At the PBE0-D3(BJ)/SMD//B3LYP-D4 level, the aqueous cleavage of the Ga-As bond of Ga(OH)2(H2O)-AsH2 (a cluster model of GaAs) by HCl (3 further explicit waters, etchant at 1 mol/L, its parts already together, direct path with no adduct) (remark: this method missed its lab check; includes the metal's uptake of water; the metal may hold too few waters) shows a Gibbs free energy of the reactant complex relative to the separated reactants at 25 °C of -31.1 kJ mol⁻¹, a Gibbs energy at 25 °C of the hydrogen-transfer transition state TS1 with respect to the infinitely separated reactants of 21.4 kJ mol⁻¹, a free energy ΔG of the uncleaved intermediate (no group other than water added to the metal) measured from the separate reactants at 25 °C of 3.3 kJ mol⁻¹, a Gibbs energy of the second transition state relative to the separated reactants (Ga-Cl forms and Ga-As breaks, 25 °C) of 10.9 kJ/mol and a free energy of the product complex with respect to the isolated reactants at 25 °C of -34.5 kJ mol⁻¹.
At the PBE0-D3(BJ)/SMD//B3LYP-D4 level, the aqueous-phase reaction of HF with Si(SiH$_3$)F$_2$-SiH$_3$ (Si cluster model) that breaks the Si-Si bond (explicit solvation by 6 further H2O, 1 mol dm⁻³ etchant, by an associative mechanism) (remark: this method missed its lab check) shows a Gibbs free energy of the reactant complex relative to the separated reactants at 25 °C of 32.2 kJ mol⁻¹, a ΔG of TS1 for Si-F bond formation at 25 °C with respect to the separate reactants of 34.3 kJ mol⁻¹, a ΔG of the first intermediate (adduct) vs. separated reactants at 25 °C of 11.7 kJ mol⁻¹, a free energy of the second transition state (Si–Si bond breaking) with respect to the isolated reactants at 25 °C of 86.2 kJ mol⁻¹, a ΔG of the second intermediate vs. separated reactants (bond broken, new group bound to the center, 25 °C) of 80.6 kJ mol⁻¹ and a free energy of the product complex with respect to the isolated reactants at 25 °C of -86.9 kJ mol⁻¹.